crystal, space group, method, mass density [g/cc], mean NN distance [Å], lattice constant a [Å], length of lattice vector b [Å], lattice parameter c [Å], mean first-shell distance at the Mo site [Å]
Mo-Al compound Mo7Al, Cmmm, PBEsol, 9.557, 2.681, 6.315, 8.755, 4.391, 2.815